Calculated properties

Task: estimate the SCAN result for In₂SSe (#123).
Answer: DOS within ~0.4 eV of EF 0.423 states/eV per atom

Q: What does DFT-PBEsol give for a neutral Ru-on-Ti antisite in TiNbRuMo (F-43m) (32-atom cell)?
A: The DOS within ~0.4 eV of EF is 0.789 states/eV per atom.

Q: What does DFT-PBEsol give for a neutral vacant Ti site in NiTi₂ (#225) (calculated in a cell of 24 atoms)?
A: The DOS within ~0.4 eV of EF is 1.543 states/eV per atom, the total spin moment per cell is 0.003 Bohr magnetons and the largest atomic spin magnetic moment is 0.001 Bohr magnetons.

Q: What does DFT-PBEsol give for Pb on the Sb site (5-fold site) in LaPd₂Sb₂ (#129) (12.5% Pb-doped)?
A: The DOS within ~0.4 eV of EF is 0.416 states/eV per atom.

Task: estimate the PW91 result for a neutral vacant Ge site (site 3 of 5) in Ge₅Sn (#156) (calculated in a cell of 24 atoms).
Answer: DOS within ~0.4 eV of EF 0.247 states/eV per atom

Task: estimate the r²SCAN+rVV10 result for MoO₉Re₂ (#164).
Answer: DOS within ~0.4 eV of EF 0.180 states/eV per atom

Task: estimate the RPBE result for Cu₂Ge₂La (#139).
Answer: DOS within ~0.4 eV of EF 0.289 states/eV per atom

Task: estimate the DFT-PBEsol result for a neutral B interstitial in β-divanadium nitride (#162) (calculated in a cell of 27 atoms).
Answer: DOS within ~0.4 eV of EF 0.634 states/eV per atom